DFT results

Formula  Space group  Case  Method  Remark  Result
PbBi<sub>2</sub>ZrO<sub>6</sub>  R3  -  r²SCAN  -  lowest Γ-point phonon frequency excluding acoustic modes (imaginary reported as negative) 71.38 cm⁻¹
Be<sub>4</sub>Se<sub>3</sub>O  P-43m  +2% uniaxial strain along [110]  HSE06  -  computed minimum direct band gap 2.554 eV
Mo<sub>2</sub>CrS<sub>2</sub>Se<sub>4</sub>  P3m1  -2% biaxial strain in the (0001) plane  LDA+U  not the ground state; doubtful: the gap is so narrow that the bands may be crossed or inverted  computed bandgap energy 0.06 eV
V3Nb  P4/mmm  -  HSE06  without LO-TO splitting  top zone-centre optical mode 257 cm⁻¹
Nb2MoAl  P42/mmc  -  PBEsol  -  enthalpy of formation -0.20 eV per atom
HfTi<sub>2</sub>Si<sub>6</sub>  C222  -  MS2  -  enthalpy of formation -0.39 eV per atom
MgBeGeSiAs<sub>4</sub>  I-4  on the lattice of MnBeGeSiAs4  HSE03  -  computed minimum direct band gap 1.664 eV
Sc<sub>4</sub>AgAl<sub>3</sub>  Pmmm  -  PBEsol  -  electronic DOS in a window of about ±0.2 eV centered on the Fermi energy 0.696 states/eV per atom; G<sub>H</sub> 39.85 GPa; Young's modulus (Voigt–Reuss–Hill average) 103.2 GPa; ν<sub>VRH</sub> 0.295; longitudinal sound velocity v<sub>l</sub> (polycrystalline) 5.837 km/s; transverse acoustic velocity v<sub>T</sub> in polycrystalline form 3.148 km/s